Simulation summary

Formula & Space group & Functional & Mean atomic volume of the structure optimised with a machine-learned potential and not with DFT [Å^3/atom] & Energy of formation ΔE$_{f}$ from a machine-learned interatomic potential at the geometry optimized with that potential rather than DFT [eV/atom] & MLIP energy above competing phases (MLIP-relaxed structure, no DFT relaxation) [meV/atom] & measured \\
\hline
tetragonal BaZn$_{6}$P$_{2}$ & P4/mmm, #123 & a learned potential, on a structure that the potential relaxed and DFT didn't & 18.14 & -0.334 & 126 & - \\
hexagonal ScZrGa & P6$_{3}$/mmc, #194 & a learned potential, on a structure that the potential relaxed and DFT didn't & 19.95 & -0.459 & 47 & - \\
tetragonal KPdBi & P4/nmm, #129 & a learned potential, on a structure that the potential relaxed and DFT didn't & 29.44 & -0.326 & 76 & - \\
Sc2B2S & R-3m & a learned potential, on a structure that the potential relaxed and DFT didn't & 12.69 & -1.311 & 59 & - \\
orthorhombic Li$_{3}$Pd$_{3}$Ga$_{2}$SnGe$_{3}$ & Pbam, #55 & a learned potential, on a structure that the potential relaxed and DFT didn't & 16.10 & -0.445 & 59 & - \\
rhombohedral K$_{3}$GeOH$_{3}$ & R3m, #160 & a learned potential, on a structure that the potential relaxed and DFT didn't & 18.62 & -0.548 & 152 & - \\
BaPt3H2 & P-3m1 & a learned potential, on a structure that the potential relaxed and DFT didn't & 17.00 & -0.313 & 200 & - \\
monoclinic NaO$_{2}$H$_{3}$ & Cc, #9 & a learned potential, on a structure that the potential relaxed and DFT didn't & 9.14 & -1.331 & 9 & NaO2H3 (Pbca): formation enthalpy = -1.266 eV/atom (298 K) \\